Task: estimate the DFT (PBEsol) result for the band of the torsion of OH bonded to B (mixed with the skeletal bend at B bonded to three O; the lower in wavenumber of 2 such; 2 modes per cell) at the reacting site before the step B-O-H* + Hf(NMe2)4 → B-O-Hf(NMe2)3* + HNMe2 (earlier: BCl3 binds at O-H and loses Cl as HCl, then H2O replaces the grafted group's Cl with OH, releasing HCl (twice)) on OH-terminated α-cristobalite SiO2(101) with 4.9 single Si-OH groups per nm² (simulation cell of 1.6 nm²) (remark: such values missed their lab check in r2SCAN+rVV10; less sure, as it couples to atoms that were held).
Answer: intensity-weighted mean harmonic frequency 489 cm^-1